Relaxed structures from a DFT study of Si on Se's site in MgZnSe2 (P-4m2)

They can include metastable forms and reference structures, such as a clean host or a free molecule. Learned potentials proposed many of the starting structures, and made any amorphous part.

A periodic cell (Mg12Se23SiZn12, charge +3, net moment 1 μB), relaxed in DD-RSH-CAM with forces of up to 0.13 eV/Å left:
48
Lattice="-4.0806 -8.1612 -5.8158 4.0806 -8.1612 5.8158 -8.1612 4.0806 5.8158" pbc="T T T"
Zn -6.724 -6.285 -2.668
Se -2.057 -8.061 -1.704
Se -5.899 -4.219 -1.665
Se -2.088 -12.223 -1.554
Se -6.165 -8.271 -1.516
Se -2.042 -3.775 -1.248
Mg -4.102 -8.13 -0.083
Mg -0.011 -8.18 -0.006
Mg -11.964 -4.209 0.002
Mg -8.044 -4.157 -0.021
Mg 0.044 -4.17 0.149
Mg -4.071 -4.065 0.235
Se -4.044 -10.189 1.399
Se -8.142 -6.163 1.483
Se -4.046 -6.202 1.513
Se -0.073 -2.05 1.548
Se 0.092 -10.383 1.62
Se 0.001 -6.251 1.581
Se -8.317 -2.14 1.579
Se -4.271 -2.019 1.614
Si -10.491 -2.608 2.243
Zn -6.081 -10.275 2.801
Zn -10.229 -6.158 2.811
Zn 0.51 -12.739 2.903
Zn -2.104 -10.202 2.853
Zn -6.09 -6.207 2.859
Zn -2.163 -2.155 2.889
Zn -2.05 -6.238 2.973
Zn -6.211 -2.099 3.124
Se -5.942 -12.284 4.242
Se -6.025 -8.269 4.25
Se -6.174 -4.219 4.333
Se -2.081 -4.163 4.287
Se -2.038 -8.292 4.363
Se -6.18 -0.013 4.369
Se 2.202 -7.978 4.515
Mg -8.116 -7.772 5.398
Mg 0.038 -8.261 5.814
Mg -4.099 -4.14 5.802
Mg -0.047 -4.076 5.762
Mg -4.118 -0.078 5.844
Mg -4.089 -8.198 5.858
Se -0.127 -6.156 7.213
Se -4.125 -6.156 7.336
Se -4.066 -2.114 7.306
Zn -2.11 -6.192 8.709
Zn -6.064 -2.05 8.711
Zn -5.945 -5.877 8.915

A periodic cell (Mg12Se23SiZn12, charge +2), relaxed in DD-RSH-CAM with forces of up to 0.13 eV/Å left:
48
Lattice="-4.0806 -8.1612 -5.8158 4.0806 -8.1612 5.8158 -8.1612 4.0806 5.8158" pbc="T T T"
Zn -2.055 -10.275 -2.923
Zn -6.684 -6.214 -2.671
Zn -2.716 -4.918 -2.683
Se -2.035 -8.074 -1.738
Se -5.991 -4.161 -1.626
Se -2.042 -12.241 -1.456
Se -6.173 -8.235 -1.522
Se -2.129 -3.425 -1.035
Mg -4.073 -8.136 -0.119
Mg -8.092 -4.217 -0.126
Mg -0.031 -8.127 -0.027
Mg -11.899 -4.198 0.082
Mg 0.013 -4.101 0.155
Mg -4.231 -4.047 0.235
Se -4.072 -10.168 1.411
Se -8.182 -6.189 1.469
Se -4.064 -6.2 1.496
Se -8.246 -2.234 1.464
Se 0.039 -10.174 1.581
Se 0.001 -6.183 1.571
Se -0.058 -2.066 1.62
Se -4.267 -1.993 1.638
Si -10.495 -2.835 1.98
Zn -6.127 -10.292 2.792
Zn -6.13 -6.231 2.843
Zn -2.103 -10.201 2.861
Zn -2.161 -2.143 2.908
Zn 2.099 -9.838 3.008
Zn -2.054 -6.201 2.952
Zn -6.248 -2.117 3.074
Se -6.01 -12.344 4.153
Se -6.082 -8.289 4.262
Se -2.033 -8.249 4.347
Se -6.18 -4.225 4.307
Se -2.09 -4.153 4.318
Se -6.228 -0.037 4.348
Se 2.242 -7.939 4.536
Mg -8.094 -7.793 5.581
Mg -4.096 -8.264 5.818
Mg 0.057 -8.264 5.79
Mg -4.128 -4.182 5.801
Mg -0.05 -4.074 5.795
Mg -4.148 -0.09 5.814
Se -0.122 -6.176 7.214
Se -4.194 -6.222 7.315
Se -4.109 -2.127 7.281
Zn -2.147 -6.239 8.654
Zn -6.079 -2.015 8.743

A periodic cell (Mg12Se23SiZn12, charge +1, net moment 1 μB), relaxed in DD-RSH-CAM:
48
Lattice="-4.0806 -8.1612 -5.8158 4.0806 -8.1612 5.8158 -8.1612 4.0806 5.8158" pbc="T T T"
Se -4.058 -9.346 -4.106
Si -4.03 -6.876 -3.942
Zn -6.217 -6.183 -2.998
Zn -1.942 -10.043 -2.75
Se -2.078 -12.229 -1.551
Se -6.116 -4.135 -1.562
Se -2.081 -4.119 -1.549
Se -6.194 -8.088 -1.376
Se -1.926 -8.129 -1.267
Mg -0.064 -12.406 -0.053
Mg -4.086 -8.115 0.041
Mg -8.106 -4.081 0.013
Mg -4.111 -4.092 -0.01
Mg -8.218 -8.117 0.111
Se -0.029 -10.402 1.48
Se -4.067 -10.19 1.471
Se -4.137 -6.09 1.544
Se -0.03 -6.053 1.501
Se -8.055 -2.041 1.508
Se -4.06 -2.03 1.482
Se -8.178 -6.072 1.577
Zn -6.08 -10.166 2.851
Zn -2.063 -10.235 2.906
Zn -2.089 -6.086 2.896
Zn -10.074 -2.182 2.9
Zn -6.062 -2.042 2.939
Zn -6.142 -6.117 2.987
Zn -2.12 -1.869 2.966
Se 1.864 -8.192 4.111
Se -5.998 -12.234 4.21
Se -2.069 -8.159 4.248
Se -2.002 -3.996 4.222
Se -6.098 0.05 4.319
Se -6.147 -8.213 4.357
Se -6.088 -4.065 4.363
Mg -8.189 -0.129 5.641
Mg -4.063 -8.184 5.809
Mg -0.057 -8.18 5.773
Mg -4.007 -4.059 5.782
Mg -0.024 -4.051 5.785
Mg -8.036 -4.144 5.969
Se -0.055 -6.124 7.223
Se -4.076 -6.116 7.275
Se -4.074 -2.05 7.327
Zn -6.132 -6.224 8.623
Zn -2.038 -6.127 8.651
Zn -6.139 -1.993 8.651
Mg -4.135 -4.124 11.068

A periodic cell (Mg12Se23SiZn12, net moment 2 μB), relaxed in DD-RSH-CAM:
48
Lattice="-4.0806 -8.1612 -5.8158 4.0806 -8.1612 5.8158 -8.1612 4.0806 5.8158" pbc="T T T"
Zn -6.263 -6.132 -3.041
Zn -2.034 -10.191 -2.892
Se -2.08 -12.258 -1.514
Se -6.153 -8.154 -1.538
Se -2.022 -8.164 -1.5
Se -6.162 -4.112 -1.541
Se -2.033 -4.1 -1.497
Mg -4.099 -8.16 -0.047
Mg 0 -8.18 0.011
Mg -8.167 -4.097 0
Mg -4.11 -4.106 -0.044
Mg -0.01 -4.088 0.015
Mg -0.045 -0.071 -0.044
Se -4.117 -10.199 1.476
Se -0.036 -10.222 1.529
Se -8.17 -6.134 1.51
Se -4.105 -6.135 1.482
Se -0.019 -6.135 1.506
Se -8.058 -2.052 1.481
Se -4.073 -2.067 1.477
Se 0 -2.041 1.527
Si -0.001 -14.287 1.699
Zn -10.107 -2.05 2.826
Zn -6.141 -10.21 2.891
Zn -2.099 -10.223 2.907
Zn 2.002 -10.231 2.932
Zn -6.125 -6.129 2.902
Zn -2.072 -6.131 2.887
Zn 2.019 -6.132 2.895
Zn -6.071 -2.054 2.924
Zn -2.06 -2.041 2.906
Se -6.146 -12.234 4.32
Se -6.135 -8.179 4.309
Se -2.082 -8.171 4.282
Se 1.99 -8.164 4.307
Se -6.124 -4.1 4.316
Se -2.074 -4.09 4.286
Se -6.134 -0.013 4.325
Mg -4.094 -8.168 5.821
Mg -0.06 -8.181 5.805
Mg -8.195 -8.105 5.764
Mg -4.09 -4.094 5.819
Mg -0.048 -4.085 5.801
Mg -4.083 -0.004 5.813
Se -4.141 -6.128 7.327
Se -0.163 -6.13 7.279
Se -4.102 -2.048 7.318
Zn -2.13 -6.133 8.752

A periodic cell (Mg12Se23SiZn12, charge -1, net moment 1 μB), relaxed in DD-RSH-CAM:
48
Lattice="-4.0806 -8.1612 -5.8158 4.0806 -8.1612 5.8158 -8.1612 4.0806 5.8158" pbc="T T T"
Zn -2.059 -10.14 -2.911
Zn -6.072 -6.11 -2.916
Zn -2.09 -6.109 -2.911
Se -2.084 -12.23 -1.58
Se -6.153 -8.181 -1.45
Se -1.981 -8.174 -1.448
Se -6.178 -4.052 -1.444
Se -2 -4.051 -1.444
Mg -8.17 -8.159 0.036
Mg -4.067 -8.163 -0.029
Mg -4.087 -4.062 -0.026
Mg -8.204 -4.035 0.047
Mg 0.015 -4.016 0.047
Se -0.007 -10.329 1.461
Se -4.058 -10.209 1.48
Se -8.165 -6.105 1.518
Se -4.067 -6.113 1.481
Se -0.009 -6.126 1.474
Se -4.055 -2.04 1.519
Se 0.006 -1.915 1.47
Si 0 -14.276 1.636
Se -8.113 -2.019 1.56
Zn 2.008 -10.26 2.889
Zn -6.089 -10.212 2.881
Zn -2.025 -10.24 2.906
Zn -6.099 -6.104 2.883
Zn -2.037 -6.128 2.897
Zn 2.009 -6.132 2.888
Zn -6.084 -2.035 2.928
Zn -2.006 -2.004 2.913
Se 1.978 -8.188 4.244
Se -6.108 -12.249 4.271
Se -6.078 -8.157 4.254
Se -2.035 -8.172 4.292
Se -6.091 -4.09 4.323
Se -2.014 -4.08 4.29
Se -6.119 0.005 4.34
Mg -8.192 -12.081 5.7
Mg -8.169 -8.322 5.688
Mg -4.075 -8.192 5.819
Mg -0.004 -8.156 5.829
Mg -4.045 -4.088 5.81
Mg 0.018 -4.115 5.825
Mg -8.123 -4.149 5.853
Se -4.1 -6.133 7.306
Se -0.043 -6.134 7.339
Se -4.083 -2.057 7.331
Zn -2.065 -6.141 8.713

A periodic cell (Mg12Se23SiZn12, charge -2), relaxed in DD-RSH-CAM:
48
Lattice="-4.0806 -8.1612 -5.8158 4.0806 -8.1612 5.8158 -8.1612 4.0806 5.8158" pbc="T T T"
Mg -4.102 -8.132 -5.786
Zn -5.952 -6.107 -3.037
Zn -2.206 -6.118 -3.022
Zn -2.061 -10.152 -2.901
Se -2.053 -12.2 -1.545
Se -6.148 -8.177 -1.461
Se -1.989 -8.162 -1.468
Se -6.183 -4.056 -1.458
Se -2.003 -4.072 -1.472
Mg -4.085 -4.061 -0.06
Mg -4.036 -12.272 0.026
Mg -0.001 -12.267 0.019
Mg -8.159 -8.161 0.026
Mg -4.065 -8.175 -0.039
Mg 0.008 -4.095 0.011
Mg -8.216 -4.027 0.023
Si 0.009 -14.277 1.424
Se -4.087 -10.202 1.509
Se -0.024 -10.155 1.496
Se -8.165 -6.098 1.504
Se -4.051 -6.108 1.465
Se 0.02 -6.125 1.524
Se 0.007 -2.087 1.502
Se -4.032 -2.048 1.505
Se -8.112 -2.026 1.556
Zn -6.124 -10.215 2.935
Zn -2.038 -10.225 2.928
Zn 1.986 -10.248 2.908
Zn -6.09 -6.106 2.86
Zn -2.035 -6.128 2.909
Zn -6.072 -2.033 2.888
Zn -1.997 -2.017 2.934
Zn 2.047 -6.126 2.966
Se -6.135 -12.287 4.272
Se -2.053 -8.157 4.325
Se 2.013 -8.208 4.274
Se -6.105 -8.119 4.252
Se -6.083 -4.079 4.303
Se -2.018 -4.091 4.325
Se -6.109 -0.011 4.322
Mg -4.118 -8.199 5.825
Mg 0.018 -8.147 5.824
Mg -8.131 -4.069 5.819
Mg -4.06 -4.093 5.827
Se -4.12 -6.139 7.311
Se -0.041 -6.137 7.337
Se -4.092 -2.053 7.336
Zn -2.061 -6.141 8.695

A periodic cell (Mg12Se23SiZn12), relaxed in DD-RSH-CAM:
48
Lattice="-4.0806 -8.1612 -5.8158 4.0806 -8.1612 5.8158 -8.1612 4.0806 5.8158" pbc="T T T"
Zn -2.08 -10.12 -2.918
Zn -6.209 -6.083 -2.85
Zn -2.018 -6.094 -2.797
Se -2.147 -12.264 -1.655
Se -6.174 -8.164 -1.453
Se -1.994 -8.192 -1.416
Se -6.218 -4.055 -1.404
Se -2.014 -4.034 -1.379
Mg -4.097 -8.159 -0.017
Mg -4.124 -4.061 0.018
Mg 0.023 -8.382 0.082
Mg -8.248 -4.043 0.079
Mg 0.009 -3.945 0.106
Se -4.046 -10.235 1.437
Se -0.051 -6.17 1.405
Se -0.02 -10.634 1.473
Se -8.194 -6.116 1.53
Se -4.095 -6.123 1.49
Se -4.117 -2.033 1.545
Se -0.029 -1.711 1.471
Se -8.151 -2.014 1.573
Si -0.023 -14.195 1.822
Zn -6.075 -10.227 2.813
Zn -2.06 -10.287 2.907
Zn -6.123 -6.106 2.882
Zn -2.045 -6.143 2.871
Zn -2.06 -1.983 2.908
Zn -6.14 -2.045 2.979
Se -6.055 -8.196 4.215
Se 1.925 -8.191 4.197
Se -2.031 -4.08 4.244
Se -6.115 -12.229 4.254
Se -2.04 -8.201 4.252
Se -6.134 -4.122 4.349
Se -6.158 0.019 4.363
Mg -8.193 -8.449 5.474
Mg -8.229 -11.981 5.566
Mg -4.065 -8.205 5.803
Mg -0.042 -8.18 5.822
Mg -4.052 -4.099 5.782
Mg -0.019 -4.131 5.788
Mg -4.116 0.003 5.851
Se -4.108 -6.143 7.287
Se -0.072 -6.14 7.319
Se -4.091 -2.071 7.307
Zn -6.2 -2.081 8.609
Zn -6.133 -6.227 8.701
Zn -2.094 -6.15 8.717

A periodic cell (Mg12Se23SiZn12, charge +1, net moment 1 μB), relaxed in HSE06:
48
Lattice="-4.0806 -8.1612 -5.8158 4.0806 -8.1612 5.8158 -8.1612 4.0806 5.8158" pbc="T T T"
Se -4.08 -9.353 -4.064
Si -4.071 -6.878 -3.92
Zn -6.189 -6.23 -2.956
Zn -1.957 -10.021 -2.758
Se -2.075 -12.213 -1.559
Se -6.106 -4.15 -1.57
Se -2.092 -4.123 -1.594
Se -6.235 -8.123 -1.336
Se -1.938 -8.089 -1.304
Mg -4.092 -8.12 0.038
Mg -8.098 -4.086 0.006
Mg -4.1 -4.104 -0.01
Mg -8.269 -8.139 0.136
Se -0.019 -10.378 1.497
Se -4.052 -10.196 1.482
Se -0.024 -6.057 1.537
Se -8.061 -2.04 1.514
Se -4.056 -2.049 1.516
Se -8.187 -6.072 1.589
Se -4.121 -6.097 1.559
Zn -6.071 -10.175 2.838
Zn -10.11 -2.158 2.827
Zn -2.053 -10.256 2.911
Zn -2.083 -6.105 2.916
Zn -6.07 -2.041 2.939
Zn -6.139 -6.106 2.963
Zn -2.137 -1.894 3.013
Se 1.894 -8.184 4.139
Se -5.976 -12.243 4.183
Se -2.038 -8.179 4.244
Se -1.999 -4.025 4.236
Se -6.118 -8.203 4.309
Se -6.097 -4.066 4.343
Se -6.117 0.045 4.303
Mg -8.214 -0.175 5.623
Mg -8.189 -8.26 5.724
Mg -4.048 -8.181 5.795
Mg -0.038 -8.191 5.805
Mg -4.022 -4.063 5.788
Mg -0.01 -4.074 5.808
Mg -8.051 -4.129 5.955
Se -4.078 -6.123 7.29
Se -0.032 -6.141 7.273
Se -4.079 -2.066 7.362
Zn -6.125 -6.191 8.635
Zn -2.039 -6.135 8.646
Zn -6.133 -1.995 8.683
Mg -4.087 -4.13 11.093

A periodic cell (Mg12Se23SiZn12, charge +1, net moment 1 μB), relaxed in DD-RSH-CAM:
48
Lattice="-4.0806 -8.1612 -5.8158 4.0806 -8.1612 5.8158 -8.1612 4.0806 5.8158" pbc="T T T"
Se -4.079 -9.35 -4.078
Si -4.073 -6.886 -3.932
Zn -6.212 -6.23 -2.943
Zn -1.962 -10.023 -2.758
Se -6.107 -4.148 -1.554
Se -2.089 -4.12 -1.576
Se -2.075 -12.216 -1.544
Se -6.235 -8.127 -1.32
Se -1.942 -8.089 -1.292
Mg -4.092 -8.115 0.038
Mg -8.099 -4.086 0.006
Mg -4.1 -4.106 -0.01
Mg -8.267 -8.14 0.137
Se -0.019 -10.377 1.483
Se -4.05 -10.194 1.465
Se -4.122 -6.096 1.548
Se -0.026 -6.058 1.524
Se -4.052 -2.051 1.5
Se -8.051 -2.037 1.494
Se -8.191 -6.072 1.575
Zn -6.069 -10.176 2.833
Zn -10.09 -2.153 2.837
Zn -2.055 -10.256 2.91
Zn -2.083 -6.105 2.916
Zn -6.064 -2.039 2.941
Zn -6.142 -6.106 2.963
Zn -2.132 -1.894 3.009
Se -5.973 -12.244 4.192
Se 1.897 -8.186 4.152
Se -2.001 -4.025 4.249
Se -6.117 -8.206 4.323
Se -2.037 -8.18 4.256
Se -6.119 0.048 4.321
Se -6.098 -4.066 4.357
Mg -8.213 -0.169 5.63
Mg -8.188 -8.254 5.721
Mg -4.045 -8.178 5.791
Mg -0.035 -8.195 5.802
Mg -4.023 -4.063 5.788
Mg -0.011 -4.072 5.806
Mg -8.056 -4.127 5.954
Se -4.08 -6.123 7.275
Se -0.039 -6.142 7.251
Se -4.081 -2.068 7.35
Zn -6.127 -6.192 8.634
Zn -2.041 -6.139 8.643
Zn -6.136 -1.998 8.684
Mg -4.082 -4.134 11.088
